DFT results

Within B3LYP-D4/C-PCM, the first intermediate in the aqueous cleavage of the Si-O bond of Si(OH)3-OZr(OH)3 (a cluster model of a silicate of Zr) by acid hydrolysis with H3O⁺ (3 further explicit waters, etchant at 1 mol/L, associative path; at this point: adduct) is found to have a Si(central)–O(leaving) bond length of 1.713 Å.

the first intermediate in the aqueous cleavage of the Si-O bond of Si(OH)3-OHf(OH)3 (a cluster model of a silicate of Hf) by HF with H3O⁺ (3 further explicit waters, etchant at 1 mol/L, its parts already together, associative path; at this point: adduct) was studied in B3LYP-D4/C-PCM, where its Si(central)–O(leaving) bond length equals 1.654 Å, its new Si–F bond length equals 1.795 Å and its ∠(new ligand–central atom–leaving group) equals 89 deg.

the second transition state in the aqueous cleavage of the Si-O bond of Si(OCH3)2(CH2OC(O)(CH2CH2CH3))-OCH3 by OH⁻ (3 further explicit waters, etchant at 1 mol/L, associative path; at this point: Si-O breaks and H transfer) was studied in B3LYP-D4/C-PCM, where its Si(central)–O(leaving) bond length equals 2.496 Å and its absolute value of the imaginary frequency equals 110 cm⁻¹.

Within B3LYP-D4/C-PCM, the second transition state in the aqueous cleavage of the Si-O bond of Si(OH)3-OH by H2O2 (keeping its O-O bond) (3 further explicit waters, etchant at 1 mol/L, associative path; at this point: H transfer) is found to have a Si(central)–O(leaving) bond length of 1.676 Å and an absolute value of the imaginary frequency of 352 cm⁻¹.